DFT results

- TaRhNi2 (Amm2, #38): r2SCAN+rVV10 DOS near EF (about ±0.4 eV) 0.450 states/eV per atom
- fluorite-type PtSn2 (Fm-3m, #225), Ir at the Pt position (Ir_Pt), site fraction 1/8: DFT-PBEsol (remark: doubtful) DOS near EF (about ±0.4 eV) 0.320 states/eV per atom
- Zr6AuSn (Pm-3, #200): r2SCAN+SOC DOS near EF (about ±0.4 eV) 0.797 states/eV per atom
- chromium gallium carbide MAX phase, Pb at the Ga position (Pb_Ga), site fraction 1/8: DFT-PBEsol DOS near EF (about ±0.4 eV) 0.909 states/eV per atom, near-EF spin polarization 0.34 %, net spin magnetisation per cell 0.866 Bohr magnetons, largest atomic spin magnetic moment 0.582 Bohr magnetons
- AuCuIn2Sn4 (P3m1): SCAN+rVV10 DOS near EF (about ±0.4 eV) 0.448 states/eV per atom
- Ag5Al3 (P-4m2, #115), Ga at the Al position (Ga_Al) (next to 8 Ag and 4 Al), site fraction 1/12: LAK DOS near EF (about ±0.4 eV) 0.256 states/eV per atom
- SrCu (Pnma): DFT-r2SCAN DOS near EF (about ±0.4 eV) 0.538 states/eV per atom
- Y2Pd6B (P4/mmm), neutral Pd vacancy (14-fold site), 36-atom cell: r2SCAN+SOC DOS near EF (about ±0.4 eV) 0.273 states/eV per atom
- Ta2Al (I41/amd), W substituting for Ta (next to 6 Al and 6 Ta), 1 in 16: HSE12 DOS near EF (about ±0.4 eV) 0.325 states/eV per atom
- AuNi5Te8 (I-4m2, #119): DFT-r2SCAN DOS near EF (about ±0.4 eV) 0.597 states/eV per atom
- SrGaBi (Pnma): optB88-vdW DOS near EF (about ±0.4 eV) 0.199 states/eV per atom
- Sn2Ge5 (P-1, #2), Si at the Ge position (Si_Ge) (site 2 of 5), site fraction 1/20: DFT (LDA) DOS near EF (about ±0.4 eV) 0.065 states/eV per atom
- PtNi3Al4 (I4/mmm, #139), Sn at the Al position (Sn_Al), site fraction 1/16: DFT-PBEsol DOS near EF (about ±0.4 eV) 0.424 states/eV per atom
- PdAu2In (P4/mmm, #123), neutral In vacancy (V_In), supercell size: 32 atoms: DFT-HSE06 DOS near EF (about ±0.4 eV) 0.302 states/eV per atom
- Zr2Cu2Si2AsP (P4mm, #99): DFT-HSE06 DOS near EF (about ±0.4 eV) 0.145 states/eV per atom
- TiCu6GeSe8 (I-4m2, #119), Te at the Se position (Te_Se) (next to 3 Cu and 1 Ti), site fraction 1/16: HSEsol DOS near EF (about ±0.4 eV) 0.455 states/eV per atom
- YRu6P4 (P-6m2, #187), neutral Ru vacancy (V_Ru) (12-fold site), supercell size: 33 atoms: MS2 (remark: doubtful: the average over energy may be far from the value at the Fermi level itself, and can even change the other way) DOS near EF (about ±0.4 eV) 0.458 states/eV per atom
- SnPt3SSe7 (P3m1, #156), neutral Pt vacancy (V_Pt) (site 3 of 3), supercell size: 48 atoms: r2SCAN+D3(BJ) DOS near EF (about ±0.4 eV) 0.273 states/eV per atom
- HfTaNb2S8, Te at the S position (Te_S) (next to 2 Nb and 1 Ta) in a sheet, site fraction 1/24: DFT-r2SCAN DOS near EF (about ±0.4 eV) 0.365 states/eV per atom
- Ti3HfCN3 (Amm2, #38), neutral N vacancy (V_N) (next to 1 Hf and 5 Ti), supercell size: 32 atoms: DFT-r2SCAN DOS near EF (about ±0.4 eV) 0.364 states/eV per atom
- 1T-niobium disulfide (P-3m1, #164): optB88-vdW DOS near EF (about ±0.4 eV) 0.544 states/eV per atom
- Hf2PtGa2 (C2/m, #12), Zr at the Hf position (Zr_Hf) (10-fold site), site fraction 1/12: DFT-PBEsol DOS near EF (about ±0.4 eV) 0.602 states/eV per atom
- TaNbSn2S4Se4 (P-1): DFT (LDA) DOS near EF (about ±0.4 eV) 0.363 states/eV per atom
- Mg5Zn2In (Fmmm): DFT-HSE06 DOS near EF (about ±0.4 eV) 0.341 states/eV per atom